DFT-PBEsol predicts that Rb2O6IBr (R3m) has a mean electronic dielectric constant ε∞ of 3.322, an isotropically averaged refractive index n(λ → ∞) of 1.823 and an extraordinary minus ordinary refractive index of -0.144. DFT-PBE gives Li9Ge4 (P6_3/mmc, no. 194) a near-Fermi-level density of states (DOS, window half-width ≈ 0.4 eV) of 0.206 states/eV per atom. DFT-PBEsol predicts that a neutral Ti-site vacancy (VTi) in a sheet of TiZrPTe2 (35-atom supercell) (remark: doubtful) has a vacuum work function of 5.15 eV. DFT-PBEsol gives the (110) NaCl-type gadolinium(III) nitride surface (film thickness 7.0 Å) a net spin moment of 3.50 Bohr magnetons per atom. revPBE gives the (110) surface of rock-salt ScBi (Fm-3m) (12.6 Å film) a near-Fermi-level density of states (DOS, window half-width ≈ 0.2 eV) of 0.328 states/eV per atom. DFT-PBEsol gives a neutral P vacancy in ZrCuSiP (P4/nmm) (32-atom cell) a mean outward relaxation of the nearest neighbours around the defect of -0.015 angstrom and a displacement d_max of the most displaced host atom of 0.081 angstrom. DFT-r2SCAN predicts that PNbS4 (I-4, no. 82) has a calculated energy gap of 0.00 eV. DFT-PBE gives AuCu3-type YIn3 (Pm-3m, no. 221) (remark: doubtful) a near-Fermi-level density of states (DOS, window half-width ≈ 0.2 eV) of 0.472 states/eV per atom and a Fermi-surface average of vF of 6.353 10⁵ m/s.